First-principles data

With hybrid DFT (HSE06), we obtain for trigonal AlBP2 (P3m1, trigonal) (at 3 GPa) a computed min. direct gap of 2.233 eV.

Calculations on orthorhombic Cs2H4AsP (Imm2, orthorhombic) with DFT (r2SCAN) yield a cell volume per atom of 23.3 Å³ per atom.

Calculations on tetragonal ZnAt2 (P4_2/nmc, tetragonal) with r2SCAN+D3(BJ) yield a wavenumber of the lowest-lying optical phonon at the Brillouin zone centre (negative if imaginary) of 19.79 cm-1.

Calculations on MoMnAl (I4mm) with DFT (PBEsol) yield a θD from elastic constants of 558.9 K.

Calculations on tetragonal AgCu (P4/nmm, tetragonal) with DFT (PBEsol) (remark: without LO-TO splitting) yield a maximum zone-center phonon frequency (no LO-TO splitting) of 222 cm-1.

Calculations on orthorhombic TaMoPt2Al4 (Pmmm, orthorhombic) with DFT (PBEsol) yield an E_f of -0.48 eV per atom.

Calculations on InGa2AlAs4 (Amm2) (-3% uniaxial strain along [100]) with hybrid DFT (HSE06) yield a cell volume per atom of 23.9 Å³ per atom.

With DFT (r2SCAN), we obtain for tetragonal Rb2CaCdAs2 (P-4m2, tetragonal) a hole effective mass (harmonic mean over directions) of 0.781 m_0.

Calculations on orthorhombic AlB2N3 (Cmc2_1, orthorhombic) (at 8 GPa) with G0W0+BSE yield an EB of the lowest-lying direct exciton of 0.498 eV and a real part of the complex refractive index at 589 nm with excitonic effects of 2.145.

Calculations on triclinic InAu2AsTe4 (P1, triclinic) with GW (G0W0 from PBE) yield a computed min. direct gap of 0.764 eV.

Calculations on tetragonal HfZr3P2 (I4mm, tetragonal) with DFT (r2SCAN) yield an E_f of -1.07 eV per atom.

With DFT (r2SCAN), we obtain for MgLaY (I4mm) (+3.38% shear strain between [110] and [001]) (remark: without LO-TO splitting) a maximum zone-center phonon frequency (no LO-TO splitting) of 225 cm-1.

With PET-OMAD-S (machine-learned potential), we obtain for monoclinic RuAsSe (P2_1/c, monoclinic) an incompressibility of 143 GPa.

Calculations on cubic BaCa (Fd-3m, cubic) (on the lattice of BaSr) with DFT (r2SCAN) (remark: doubtful) yield an average distance an electron travels between collisions at 300 K of 9.744 nm.

Calculations on trigonal HgMg3S2Te2 (P3m1, trigonal) with DFT (PBEsol) yield an electron effective mass of 0.12 m_0.

Calculations on CrV2ScN (P4/mmm) with hybrid DFT (HSE06) (remark: doubtful: the cells may be in different spin or electronic states, so their differences needn't come from the stated change) yield an E_f of -0.09 eV per atom.